Simulation summary

Calculations on SrZn₂InGa (I4mm) with HSE12s yield a density of states within about 0.2 eV of the Fermi level of 0.298 states/eV per atom. With SevenNet-0 (machine-learned potential), we obtain for a neutral Mn-on-Cr antisite in CrMn2InN (Cmmm) (30-atom cell, from the pure elements) a formation energy of 0.2 eV. Calculations on AgIn₄(001) (I4/m) (4.9 Å thick) with HISS (remark: doubtful) yield a work function of 4.3 eV. With hybrid DFT (HSE06), we obtain for δ-Pd₂Al₃(101̄0) (P3̄m1) (10.9 Å thick) a density of states within about 0.2 eV of the Fermi level of 0.303 states/eV per atom. Calculations on the (0001) surface of Mn3N2 (R-3c) (9.1 Å film) with MS-B86bl yield a magnetic moment of 1.4 μB per atom. With DFT (r2SCAN), we obtain for Fe₆Co₂N(101) (I4/mmm) (8.2 Å thick) a mean distance to the nearest neighbour of 2.041 Å, a distance between the film's outermost nuclei of 6.973 Å and a shortest distance between two atoms of 1.861 Å. With optB88-vdW, we obtain for Ba₄Ag₂N(010) (P2₁/m) (3.8 Å thick) (remark: doubtful: the cells may differ in a second way, such as a distortion that only some of them made, so their differences needn't come from the stated change) a work function of 2.4 eV. Calculations on a thin film exposing the (001) face of YIr₄Ga₆ (around 9 Å in thickness, indices relative to the ordered structure's axes, outermost Ga exchanged for Ge) with DFT (r2SCAN) yield a work function of 5.0 eV. Calculations on Mg₆ZnGa (C2/m) with DFT-PBEsol yield a density of states within about 0.4 eV of the Fermi level of 0.395 states/eV per atom. Calculations on marcasite-type RuN₂ with r2SCAN+SOC yield a density of states within about 0.4 eV of the Fermi level of 0.428 states/eV per atom. Calculations on Ti₂VSi₆(001) (C222) (12.9 Å thick) with DFT-PBEsol yield a surface energy of 2.1 J/m². Calculations on Ti-site W in TiNb₂Ga₄ (I4/mmm) (1 out of 4) with r2SCAN+D3(BJ) yield a substitution energy of 2.7 eV. Calculations on the (100) surface of MgAuCu2 (I4/mmm) (3.9 Å film) with DFT-PBEsol yield a calculated band gap of 0.0 eV. With r2SCAN+D3(BJ)+SOC, we obtain for the (11-20) surface of HfAuZn4 (P6/mmm) (6.4 Å film) a density of states within about 0.2 eV of the Fermi level of 0.408 states/eV per atom. Calculations on ScAu₈Ag₂(100) (C2/m) (14.3 Å thick) with DFT (r2SCAN) yield a density of states within about 0.2 eV of the Fermi level of 0.280 states/eV per atom. With WC, we obtain for BaHg₂ (Imma) a density of states within about 0.2 eV of the Fermi level of 0.522 states/eV per atom. With r2SCAN+rVV10, we obtain for CaNi₄Si₆(001) (I4̄2m) (8.4 Å thick) a surface energy of 1.3 J/m². Calculations on Hf3Ge2 (P4/mbm) with TM yield a density of states within about 0.4 eV of the Fermi level of 0.653 states/eV per atom. Calculations on Ta₆CrGa (Pm3̄) with hybrid DFT (HSE06) yield a calculated band gap of 0.0 eV. With DFT-PBEsol, we obtain for Sn-site Ge in zeta-Cu₁₀Sn₃ (P6₃/m) (1 out of 6) a substitution energy of 0.2 eV. With r2SCAN+D4, we obtain for CsCaInBr₆(112̄0) (P312) (14.4 Å thick) a surface energy of 0.2 J/m². With DFT-PBEsol, we obtain for Ga-site In in Sc₄PdAu₂Ga (R3̄m) (1 out of 4) a density of states within about 0.4 eV of the Fermi level of 0.753 states/eV per atom. Calculations on CaPdAlSi2 (I-4m2) with N12 yield a formation energy of -0.7 eV per atom. Calculations on a neutral Mg antisite on the Cd site (site 1 of 3) in MgCd₆ZnS₈ (P4̄2m) (32 atoms per supercell, pure elements as reference) with BEEF-vdW yield a formation energy of -1.6 eV. Calculations on the neutral Se vacancy (4-fold site) in Sn₂Ge₅Se₃Te₄ (P1) (calculated in a cell of 28 atoms) with hybrid DFT (HSE06) yield a calculated gap between filled and empty levels of 0.000 eV. With DFT (r2SCAN), we obtain for a neutral Y antisite on the Mg site in Mg₂YAg (Cmcm) (32 atoms per supercell, pure elements as reference) a formation energy of 0.6 eV. With DFT (r2SCAN), we obtain for Y₃TaO₇ (C222₁) a shear modulus (Hill average) of 86.84 GPa, a Young's modulus (Hill average) of 217.8 GPa, a Poisson's ratio (Hill average) of 0.254, a longitudinal speed of sound in a polycrystal of 6.441 km/s, a transverse speed of sound in a polycrystal of 3.700 km/s and an elastic Debye temperature of 516.2 K. With PET-OMat-S (machine-learned potential), we obtain for L10 AuCu (P4/mmm) an elastic constant C44 of 59.02 GPa, a Poisson's ratio (Hill average) of 0.403, a longitudinal speed of sound in a polycrystal of 3.495 km/s, a transverse speed of sound in a polycrystal of 1.409 km/s and an elastic Debye temperature of 193.1 K. Calculations on the neutral Ca vacancy in Ca₂Pd₃Si (R3̄m) (24 atoms per supercell, pure elements as reference) with r2SCAN+SOC (remark: doubtful: it includes the strain energy of another functional's geometry) yield a formation energy of 1.3 eV. Calculations on ZrInTe (I4/mmm) with DFT-PBEsol yield an elastic constant C33 of 158.6 GPa, an elastic constant C44 of 50.48 GPa, a Poisson's ratio (Hill average) of 0.260, a longitudinal speed of sound in a polycrystal of 4.493 km/s, a transverse speed of sound in a polycrystal of 2.558 km/s and an elastic Debye temperature of 296.6 K. With HSE03, we obtain for Sn substituting for Ge (next to 1 Ge, 3 Pd and 5 Zr) in Zr2PdGe2 (C2/m) (1 in 12) a density of states within about 0.4 eV of the Fermi level of 0.427 states/eV per atom. With DFT (r2SCAN), we obtain for Rb₂NaMnF₆(100) (I4/mmm) (11.7 Å thick) an electron affinity of 4.3 eV.